First-principles data

formula; system; theory; remark; charge state stable throughout the band gap of GaN [e]
Si₂=N• dangling bond with added H near the polar-face Si₃N₄/GaN interface; a-Si₃N₄/GaN(0001̄) N-face, interface 2, 3.4 Å into the a-Si₃N₄; r2SCAN meta-GGA; "one site in one model; shallow levels aren't counted; a lower structure may be missing; a form with H as a separate proton is probably lower"; 0.00